Simulation summary

PET-OMAD-S (machine-learned potential) predicts that Nb2SiC (P63/mmc, hexagonal) has a Voigt–Reuss–Hill shear modulus of 104.5 GPa, a Young's modulus E in the Hill approximation of 266.6 GPa, a C11 of 286.6 GPa, a C12 of 126.2 GPa, a C13 of 163.9 GPa and a C33 of 310.9 GPa.
PET-MAD-S 1.6 (machine-learned potential) gives CsBaF3 (R3c, rhombohedral) a Voigt–Reuss–Hill shear modulus of 6.04 GPa, a Young's modulus E in the Hill approximation of 16.97 GPa, a C11 of 52.70 GPa, a C12 of 35.42 GPa, a C13 of 24.69 GPa and a C33 of 26.92 GPa.
PBEsol predicts that Sr2AgCuAs2 (P-6m2, hexagonal) has a Voigt–Reuss–Hill shear modulus of 38.00 GPa, a Young's modulus E in the Hill approximation of 93.97 GPa, a C11 of 138.1 GPa, a C12 of 47.06 GPa, a C13 of 30.39 GPa and a C33 of 74.03 GPa.
PET-OMAD-S (machine-learned potential) predicts that TaTi3Au2 (Amm2, orthorhombic) has a Voigt–Reuss–Hill shear modulus of 39.07 GPa, a Young's modulus E in the Hill approximation of 107.6 GPa, a Poisson's ratio (Voigt–Reuss–Hill average) of 0.377, a longitudinal wave velocity of the polycrystalline aggregate of 4.062 km s⁻¹, a transverse wave speed c_T in a polycrystalline solid of 1.804 km s⁻¹ and a Debye temperature derived from elastic moduli of 237.8 K.
MACE-MPA-0 (machine-learned potential) gives MgYZnGe2 (P3m1) a Voigt–Reuss–Hill shear modulus of 35.43 GPa, a Young's modulus E in the Hill approximation of 90.62 GPa, a C11 of 117.1 GPa, a C12 of 41.01 GPa, a C13 of 42.93 GPa and a C33 of 127.6 GPa.
MACE-MPA-0 (machine-learned potential) gives V6PtMg (Pm-3, cubic) a Voigt–Reuss–Hill shear modulus of 45.37 GPa, a Young's modulus E in the Hill approximation of 122.7 GPa, a C11 of 211.5 GPa, a C12 of 101.3 GPa, a C44 of 39.83 GPa and a Poisson's ratio (Voigt–Reuss–Hill average) of 0.352.
LDA gives Sn2GeSe3 (P3m1, trigonal) a Voigt–Reuss–Hill shear modulus of 26.74 GPa, a Young's modulus E in the Hill approximation of 68.09 GPa, a C11 of 107.3 GPa, a C12 of 25.70 GPa, a C13 of 35.13 GPa and a C33 of 58.21 GPa.
PBEsol predicts that Fr4ZnAsP (R3m, rhombohedral) has a Voigt–Reuss–Hill shear modulus of 6.51 GPa, a Young's modulus E in the Hill approximation of 16.89 GPa, a max. Γ phonon freq. (computed cell) of 384.1 cm⁻¹, a formation energy referenced to the R-3m phases of Fr4ZnP2 and Fr4ZnAs2 of 0.663 meV/atom, a Poisson's ratio (Voigt–Reuss–Hill average) of 0.297 and a longitudinal wave velocity of the polycrystalline aggregate of 1.984 km s⁻¹.
PET-MAD-S 1.6 (machine-learned potential) predicts that TiV5W2 (I4/mmm, tetragonal) has a Voigt–Reuss–Hill shear modulus of 39.76 GPa, a Young's modulus E in the Hill approximation of 110.1 GPa, a C11 of 222.6 GPa, a C12 of 125.8 GPa, a C13 of 127.4 GPa and a C33 of 226.7 GPa.
MACE-MPA-0 (machine-learned potential) gives SrMgZn2Al2 (P-3m1) a Voigt–Reuss–Hill shear modulus of 28.63 GPa, a Young's modulus E in the Hill approximation of 72.01 GPa, a C11 of 103.4 GPa, a C12 of 33.90 GPa, a C13 of 25.88 GPa and a C33 of 74.60 GPa.
MACE-MPA-0 (machine-learned potential) gives La2PdAgGe2 (P-6m2) a Voigt–Reuss–Hill shear modulus of 25.94 GPa, a Young's modulus E in the Hill approximation of 68.67 GPa, a C11 of 127.3 GPa, a C12 of 67.85 GPa, a C13 of 45.56 GPa and a C33 of 63.68 GPa.
PBEsol predicts that Cd2SnS2Se (P3m1, trigonal) has a Voigt–Reuss–Hill shear modulus of 28.80 GPa, a Young's modulus E in the Hill approximation of 76.26 GPa, a C11 of 109.5 GPa, a C12 of 53.96 GPa, a C13 of 55.17 GPa and a C33 of 103.1 GPa.
MACE-MPA-0 (machine-learned potential) gives MgZr2Sn (I4/mmm, tetragonal) a Voigt–Reuss–Hill shear modulus of 44.12 GPa, a Young's modulus E in the Hill approximation of 114.8 GPa, a C11 of 131.2 GPa, a C12 of 88.01 GPa, a C13 of 74.38 GPa and a C33 of 131.0 GPa.
PET-MAD-S 1.6 (machine-learned potential) gives CaScZn4 (Pmmm, orthorhombic) a Voigt–Reuss–Hill shear modulus of 35.22 GPa, a Young's modulus E in the Hill approximation of 88.37 GPa, a Poisson's ratio (Voigt–Reuss–Hill average) of 0.255, a longitudinal wave velocity of the polycrystalline aggregate of 4.569 km s⁻¹, a transverse wave speed c_T in a polycrystalline solid of 2.622 km s⁻¹ and a Debye temperature derived from elastic moduli of 326.5 K.
Experimentally, Ga2O3 (C2/m) has a shear modulus of 88 GPa (β, 298 K, Voigt average of measured single-crystal stiffnesses), a Young's modulus of 228 GPa (β, Voigt average from measured single-crystal stiffnesses) and a Poisson's ratio of 0.295 (β, Voigt average from measured single-crystal stiffnesses). r2SCAN gives β-Ga2O3 (C2/m) a Voigt–Reuss–Hill shear modulus of 76.27 GPa, a Young's modulus E in the Hill approximation of 201.0 GPa, a Poisson's ratio (Voigt–Reuss–Hill average) of 0.318, a longitudinal wave velocity of the polycrystalline aggregate of 6.973 km s⁻¹ and a transverse wave speed c_T in a polycrystalline solid of 3.603 km s⁻¹.
MACE-MPA-0 (machine-learned potential) gives HfTaNbC2 (Imm2) a Voigt–Reuss–Hill shear modulus of 122.8 GPa, a Young's modulus E in the Hill approximation of 307.6 GPa, a Poisson's ratio (Voigt–Reuss–Hill average) of 0.252, a longitudinal wave velocity of the polycrystalline aggregate of 5.677 km s⁻¹, a transverse wave speed c_T in a polycrystalline solid of 3.267 km s⁻¹ and a Debye temperature derived from elastic moduli of 450.9 K.